MACE-MPA-0+D3(BJ) (machine-learned potential) run on Al3P2As (Cc) finished: volume per atom = 20.9 Å³ per atom